Computed values

We ran SevenNet-0 (machine-learned potential) on CuAlSnO4 (Imma) and found that its Hill-averaged shear modulus G<sub>H</sub> is 28.61 GPa, its Hill-averaged Young's modulus is 79.80 GPa and its ω<sub>max</sub>(Γ) of the simulation cell is 559.2 cm-1.